{"compound": "4Hc-tantalum diselenide", "space_group": "P6_3mc, #186", "method": "r2SCAN+rVV10", "elastic constant C11 [GPa]": 166, "elastic constant C12 [GPa]": 51.5, "elastic constant C13 [GPa]": 9.4, "elastic constant C33 [GPa]": 45.0, "elastic constant C44 [GPa]": 11.3}
{"compound": "Sc12Co6Te", "space_group": "Im-3, #204", "method": "r2SCAN meta-GGA", "elastic constant C11 [GPa]": 115, "elastic constant C12 [GPa]": 58.8, "elastic constant C44 [GPa]": 39.8}
{"compound": "Bi4SnTe7", "space_group": "P-3m1, #164", "method": "r2SCAN+rVV10", "elastic constant C11 [GPa]": 72.0, "elastic constant C12 [GPa]": 18.9, "elastic constant C13 [GPa]": 20.3, "elastic constant C33 [GPa]": 35.5, "elastic constant C44 [GPa]": 22.8, "elastic constant C14 [GPa]": 11.7}
{"compound": "ZrPtSi3", "space_group": "P2/m, #10", "method": "r2SCAN meta-GGA", "elastic constant C11 [GPa]": 239, "elastic constant C12 [GPa]": 98.3, "elastic constant C13 [GPa]": 128, "elastic constant C22 [GPa]": 207, "elastic constant C23 [GPa]": 117, "elastic constant C33 [GPa]": 297}
{"compound": "Zr2CrB6", "space_group": "P6/mmm, #191", "method": "r2SCAN meta-GGA", "elastic constant C11 [GPa]": 573, "elastic constant C12 [GPa]": 61.3, "elastic constant C13 [GPa]": 101, "elastic constant C33 [GPa]": 412, "elastic constant C44 [GPa]": 203}
{"compound": "Sc2Rh3Au3", "space_group": "Pmmm, #47", "method": "r2SCAN meta-GGA", "elastic constant C44 [GPa]": 99.0, "elastic constant C55 [GPa]": 82.7, "elastic constant C66 [GPa]": 93.6}
{"compound": "YPtP", "space_group": "P-6m2, #187", "method": "r2SCAN meta-GGA", "elastic constant C11 [GPa]": 250, "elastic constant C12 [GPa]": 155, "elastic constant C13 [GPa]": 82.5, "elastic constant C33 [GPa]": 161, "elastic constant C44 [GPa]": 55.6}
{"compound": "Mg6Rh5Pd", "space_group": "Cmmm, #65", "method": "r2SCAN meta-GGA", "elastic constant C44 [GPa]": 76.9, "elastic constant C55 [GPa]": 76.8, "elastic constant C66 [GPa]": 48.8}